Sn-site Mo (MoSn) in cassiterite (tin dioxide) (N↑ − N↓ equivalent to 0 μB at q = +2 and 1 μB at q = +1) was studied in DD-r2SCAN + one-dimensional multiphonon theory with HSE06 coupling (remark: other routes probably dominate; depends on where the coupling is taken; such values missed their lab check badly, and real capture can be far faster), where its direct multiphonon-emission cross section for valence-band hole capture at room temperature, q = +1 equals 5.4e-22 cm².

the reaction Mo((CH3)3CN)2(N(CH3)2)2* + H* → Mo((CH3)3CN)2(N(CH3)2)* + HN(CH3)2* on Mo/Si-terminated tetragonal MoSi2(110) was studied in r2SCAN+rVV10//rev-vdW-DF2 (remark: this method puts whole depositions too far uphill), where its surface reaction energy ΔE, each adsorbate in its own cell equals -1.50 eV.

Within one-shot HSE06 on r2SCAN+rVV10 orbitals and geometries, a free-standing (001) slab of polar orthorhombic (Pca21) Hf₀.₅Zr₀.₅O₂ with 6 cation layers (polarization parallel to c, Hf and Zr on alternate planes, 1×2 cell, 2 × (OH⁻ added at the polarization's positive face, H⁺ added at its negative face), 2 Nd substituting Hf and 1 O vacancy per 53 Å² cell, dopants in the outermost cation layer at the polarization's positive face) (remark: not checked against measurements; includes a lasting rearrangement of the host; sensitive to the arrangement of H; the k-mesh can miss a band edge; 4f levels left out) is found to have an ionisation potential at the positive polar surface of 6.87 eV, an IP (P⁻ surface) of 6.25 eV, a P+ surface electron affinity of 1.94 eV, an EA (negative polar face) of 1.32 eV and a theoretical energy gap (counting any surface states) of 4.93 eV.

monoclinic HfO₂, space group P21/c, with Y on 3.12% and P on 3.12% of cation sites (zero external stress, random alloy modelled by one Hf₃₀YPO₆₄ SQS) was studied in r2SCAN (remark: not checked against measurements), where its tr(ε∞)/3 equals 4.43.

single Cs atom on freestanding 1T-TiS₂ monolayer with one S vacancy in the top S layer was studied in HSE06+rVV10 on r2SCAN+rVV10 geometries (remark: not checked against measurements), where its top-to-bottom penetration barrier (Eb) from the as-landed adsorbed state equals 6.31 eV and its Ea for penetration of the sheet from below, from the landing site equals 6.22 eV.

Within r2SCAN molecular dynamics, one impact of a neutral 15 eV Ar atom on unsupported ML h-BN (incident along the normal, aimed at a point 0.1 Å from the middle of the widest gap between the top atoms, on a line that passes 1.35 Å from N at the top and 1.38 Å from B at the top, slab at 0 K) (remark: not checked against measurements; one trajectory, not a mean) is found to have a kinetic energy of the reflected argon atom of 1.24 eV, a final-to-initial energy ratio of scattered Ar of 8.3 %, an angle of reflection θr of Ar relative to the normal of 4 ° and a scattering angle θ of reflected argon (from the direction of incidence) of 176 °.

subsurface F interstitial at the Si-terminated PtSi(011) surface (a, b, c labelled so that b < a < c, 1.3 F atoms per square nanometre, most stable site no deeper than 2.37 Å) was studied in r2SCAN+rVV10 on rescaled rev-vdW-DF2 geometries (remark: the same calculation in rev-vdW-DF2 missed its lab check on pure metals), where its energy of absorption per F atom from HF gas, releasing ½ H₂ gas (negative for exothermic uptake) equals 1.25 eV and its energy difference ΔE with respect to F at the surface adsorption site equals 3.29 eV.

S on P's site next to a vacancy of In in zinc-blende InP (F-43m) (charge -2, atom: In with 1 S at 2.55 Å and 3 P at 2.56 Å, 2.5 Å from the defect) was studied in HSE06 ΔSCF on r2SCAN geometries (remark: such values missed their lab check, which had only other elements; one k-point can split like atoms by about 0.3 eV), where its change in indium 3d binding energy from its perfect-crystal value equals -0.19 eV.

Within harmonic transition-state theory on r2SCAN+rVV10//rev-vdW-DF2, the reaction RhCp(CO)2* → RhCp(CO)* + CO* on Rh(111) precovered with 7.6 CO per nm² (surface cell area 1.57 nm²) (remark: the same calculation in rev-vdW-DF2 missed its lab check on clean surfaces' barriers; the slab's lower magnetic state isn't used; may be too fast, as any rise to the separated fragments isn't counted) is found to have a log10 of the forward rate coefficient in s⁻¹ at 200 °C of 12.5, a log10 of the forward rate coefficient in s⁻¹ at 300 °C of 12.5, a log10 of the forward rate coefficient in s⁻¹ at 400 °C of 12.6 and a log₁₀ of the reaction probability per gas-surface collision at 300 °C, without blocking by the layer of 0.0.

Within HSE06 on r2SCAN+rVV10 geometries, t-HfO₂:La (P42/nmc) with 6.25% La on the cation sublattice and 1.56% charge-compensating V_O on the O sublattice (-2% biaxial strain relative to the polar phase's (001) plane, lowest-energy orientation for this phase, one Hf₃₀La₂O₆₃ SQS cell) (remark: the same calculation in r2SCAN+rVV10 missed its lab check; the tetragonal cell is distorted, and is tetragonal only on average) is found to have a film energy relative to the polar orthorhombic phase (Pca2_1) film of 19.2 meV per formula unit.

Within RPBE, tantalum trialuminide (I4/mmm, tetragonal) (D0₂₂-type, tensile strain along [111] with all other stress components relaxed) (remark: past the first instability in r2SCAN) is found to have a σ_true (tension, ε = 15%) of 18.4 GPa, a σ_true (tension, ε = 17.5%) of 18.8 GPa, a σ_true (tension, ε = 20%) of 19.1 GPa, a σ_true (tension, ε = 22.5%) of 19.4 GPa, a σ_true (tension, ε = 25%) of 19.4 GPa and a σ_true (tension, ε = 27.5%) of 19.2 GPa.

Hf-site Rh (RhHf) in HZO (Pc, monoclinic) (N↑ − N↓ equivalent to 0 μB at q = -3 and 1 μB at q = -4, higher-lying local minimum at q = -3) was studied in DD-r2SCAN (remark: it has rearranged away from the named sites; one charge is never the lowest (negative U)), where its E(4−/3−) - E_VBM equals 5.03 eV and its E_CBM - E(4−/3−) equals 1.30 eV.

Nb(CH₃)₃Cl₂ adsorbed on the Si-terminated NbSi₂(10-12) surface pre-covered by 9.8 H nm⁻² (surface cell area 1.53 nm²) was studied in RPBE//rev-vdW-DF2 (remark: the same calculation in rev-vdW-DF2 missed its lab check on clean surfaces; the layer rearranges into a higher form than its reference, and a lower one may exist), where its energy of adsorption (negative = exothermic) equals 1.20 eV and its change in E_ads with respect to the pristine surface (positive = less strongly bound) equals 0.78 eV.

Within RPBE on r2SCAN geometries, vacancy-mediated Bi diffusion in silver (Fm-3m, cubic) (substitutional on the Ag site, paired with V_Ag) (remark: not checked against measurements) is found to have a migration barrier in all three dimensions of 0.54 eV, an E_saddle,max (solute hops) − E_min (solute–vacancy pair) of 0.40 eV and a vacancy–solute binding energy, positive for attraction of 0.19 eV.

An O atom (neighbours Zn at 1.91 Å (which has 4 O), In at 2.09 Å (5 O), In at 2.10 Å (5 O); 1.72 Å from the defect) at an O vacancy (charge +2; the missing O was bonded to 3 In and 1 Zn; nearest metals Zn at 2.4 Å, In at 2.4 Å, In at 2.5 Å, In at 2.7 Å and In at 2.9 Å) in amorphous In-Ga-Zn-O (In:Ga:Zn = 1:3:6) was studied in HSE06 ΔSCF on r2SCAN geometries (remark: not checked against measurements; a learned potential made the glass; includes a lasting rearrangement of the glass; without the cell's charged background, about 0.2 eV higher per unit of positive charge), where its O 1s core-level binding energy shift relative to the O average in the defect-free film equals -0.47 eV.

A Ga atom (bonded to 4 O; 3.02 Å from the defect) at interstitial H (charge -1; as a hydroxyl; nearest metals Ga at 2.5 Å, In at 2.7 Å, In at 2.8 Å, In at 3.0 Å and Ga at 3.0 Å) in amorphous In-Ga-Zn-O (In:Ga:Zn = 2:3:1) was studied in r2SCAN (remark: such values missed their lab check; a learned potential made the glass; it may ionize in a larger cell; metals trap two of the electrons, and in HSE06 such forms are almost never as stable as charge +1), where its quadrupole interaction constant C_Q of the ⁷¹Ga nucleus equals 10.5 MHz and its EFG asymmetry parameter η equals 0.82.

Within PBEsol on r2SCAN geometries, an extra Pt atom in amorphous MoN (relaxed from the largest voids, mean over sites) (remark: the same calculation in r2SCAN missed its lab check; a learned potential made the glass; an estimate, as the glass settled further at some sites; other atoms move most in some hops; single hops understate the barrier to diffusion) is found to have a solution energy at the saddle point of the lowest-barrier hop, relative to bulk Pt of 1.95 eV.

the reaction Co(tmeda)Cl2* → Co(CH3N(CH3)CH2CHN(CH3)CH3)Cl2* + H* on Co/Si-terminated CoSi2(110) (tmeda: tetramethylethylenediamine) was studied in rev-vdW-DF2 (remark: this method missed its lab check; a much lower path may exist; further bonds break past the saddle), where its activation energy from the adsorbed reactant equals 1.06 eV and its transition-state energy relative to the gas-phase reactant equals -1.39 eV.

Within binary-encounter-Bethe (BEB) theory on G0W0 levels//ωB97X-D3(BJ), gaseous Nb(OH)3 (name: trihydroxoniobium) (remark: not checked against measurements; a ground state's spin is unsure) is found to have a total electron ionization cross section at 8 eV of 0.778 Å², a total electron ionization cross section at 10 eV of 1.51 Å², a total electron ionization cross section at 12 eV of 2.09 Å², a total electron ionization cross section at 15 eV of 3.59 Å², a total electron ionization cross section at 20 eV of 5.96 Å² and a total electron ionization cross section at 30 eV of 9.12 Å².

Within rev-vdW-DF2, the band of the bend of OH bonded to Hf (mixed with the torsion of OH bonded to Si; the higher in wavenumber of 2 such; one mode per cell) at the reacting site after the step O-Hf(C5H5)(OH)2* + H2O → O-Hf(OH)3* + CpH (earlier: HfCp(NMe2)3 binds at O-H and loses NMe2 as HNMe2, then H2O replaces the grafted group's NMe2 with OH, releasing HNMe2 (twice)) on α-cristobalite SiO₂(101) slab bearing 4.9 single silanols (≡Si-OH) per square nanometer of surface (cell area 1.6 nm²) (remark: not checked against measurements; the product may have lower forms; less sure, as it couples to atoms that were held) is found to have an integrated IR absorption intensity per cell, polarised along the surface normal of 0.2 km/mol.

The reaction O-H* + TiCl4 → O-TiCl3* + HCl (first ligand exchange) on hydroxylated monoclinic HfO2(001), with 7.6 bridging OH per nm² (1.06 nm² cell) was studied in transition-state theory on HSE06-D3(BJ)//r2SCAN+rVV10 (remark: r2SCAN+rVV10 missed its lab check on barriers; a lower path may exist), where its log10(kf/s⁻¹) at 100 °C starting from the adsorbed pre-reaction complex equals -7.8, its log10(kf/s⁻¹) at 200 °C starting from the adsorbed pre-reaction complex equals -3.3, its log10(kf/s⁻¹) at 300 °C starting from the adsorbed pre-reaction complex equals -0.4 and its log10(kf/s⁻¹) at 400 °C starting from the adsorbed pre-reaction complex equals 1.6.

beryllium-doped 3C-SiC (F-43m) with [Be_Si] = 7.6×10²⁰ cm⁻³ (1.56% of that sublattice) (periodic doping, neutral charge state, lattice vectors held at pristine r2SCAN values, 3m symmetry at the dopant, SOC off) was studied in r2SCAN (remark: not checked against measurements; another form is close in energy, and other methods may prefer it), where its Be share of the CB edge equals 0.3 % and its spin splitting at the bottom of the conduction band (E_minority − E_majority) equals 0.004 eV.

An O atom (bonded to 4 In; 2.38 Å from the defect) at an O vacancy (charge +2; the missing O was bonded to 4 In; nearest metals In at 2.2 Å, In at 2.3 Å, In at 2.3 Å, In at 2.5 Å and In at 3.6 Å) in amorphous In-Ga mixed oxide with a molar In-to-Ga ratio of 2:1 was studied in r2SCAN (remark: such values missed their lab check; a learned potential made the glass), where its ¹⁷O C_Q equals -1.86 MHz and its EFG asymmetry parameter η equals 0.28.

A random distribution of Mn on the Mo sublattice of molybdenum (Im-3m, cubic) (c = 3.0/100 per lattice site, FM starting guess) was studied in PBEsol, where its average magnitude of the atomic magnetic moments equals 0.08 μ_B and its highest absolute value of the atom-resolved magnetic moments mi equals 2.21 μ_B.

the reaction Hf(N(CH3)2)3(NH2)* → Hf(N(CH3)2)3(NH)* + H* on Hf/N-terminated HfN(100) was studied in harmonic transition-state theory on RPBE//rev-vdW-DF2, where its log10 of the forward rate coefficient in s⁻¹ at 200 °C equals 1.2, its log10 of the forward rate coefficient in s⁻¹ at 300 °C equals 3.3, its log10 of the forward rate coefficient in s⁻¹ at 400 °C equals 4.8 and its log10 of the reverse rate coefficient in s⁻¹ per surface site at 300 °C, for unit coverages of the reacting species equals -5.3.

NO on mono-Cl-terminated Ge(100)-(2×1), both dimer atoms carrying one Cl each (coverage 0.78 per nm², reacted: its N on 2 Ge, inserted into a surface bond, and in the surface 1 Ge-Ge bond opened) was studied in rev-vdW-DF2//r2SCAN+rVV10 (remark: not checked against measurements; other products may be lower), where its E_ads for reactive adsorption from the gas phase (negative if exothermic) equals -0.48 eV.

SiH₃Cl* → SiH₂Cl* + H* on Ni/Si-terminated NiSi(111) with 1.9 (Cp) per nm² already adsorbed (surface cell area 1.54 nm²) was studied in harmonic transition-state theory on r2SCAN+rVV10//rev-vdW-DF2 (remark: the same calculation in rev-vdW-DF2 missed its lab check on clean surfaces' barriers; the surface itself rearranges), where its log10 of the reverse rate coefficient in s⁻¹ per surface site at 300 °C, for unit coverages of the reacting species equals 0.7 and its log₁₀ of the reaction probability per gas-surface collision at 300 °C, without blocking by the layer equals -0.1.

the NbOI₂ monolayer (NbOI₂ structure type) (uniaxially strained by -2% along the halide-bridged axis, chain direction fixed, relaxation started from a polar structure) was studied in HSE06 on r2SCAN+rVV10 geometries (remark: not checked against measurements), where its theoretical energy gap equals 1.77 eV.

Within CCSD(T)//ωB97X-D3(BJ), the gas-phase dissociative electron attachment e⁻ + InBr3(NCMe) → InBr2(NCMe)⁻ (as loosely held pieces) + Br (NCMe: acetonitrile) (remark: not checked against measurements) is found to have a 0 K thermochemical limit for the reaction of 0.14 eV.

gaseous ZnCl(NH2) (name: amidochlorozinc) was studied in G0W0@ωB97X-D3(BJ)//ωB97X-D3(BJ), where its EB of occupied level 1 (numbered from the HOMO, degenerate levels grouped) equals 9.9 eV.

SiH₃CH₃* on CsCl-structured RuSi(110), Ru/Si-terminated, precovered with 7.2 Cl nm⁻² (surface cell area 0.97 nm²) was studied in rev-vdW-DF2 (remark: this method missed its lab check on clean surfaces; the layer rearranges into a higher form than its reference, and a lower one may exist; it may split as it lands), where its change in E_ads with respect to the pristine surface (positive = less strongly bound) equals 0.64 eV.

Within LAK on r2SCAN geometries, an O atom (bonded to 2 In and 2 Ga; 3.02 Å from the defect) at an O vacancy holding one H (charge -1; as H on metal; the missing O was bonded to 2 In and 1 Ga; nearest metals In at 2.0 Å, Ga at 2.2 Å, In at 2.3 Å, In at 3.4 Å and Ga at 3.6 Å) in amorphous In-Ga-Zn oxide (In:Ga:Zn = 3:1:1) (remark: such values missed their lab check; a learned potential made the glass; metals trap two of the electrons, and in HSE06 such forms are almost never as stable as charge +1) is found to have a ¹⁷O C_Q of 4.20 MHz.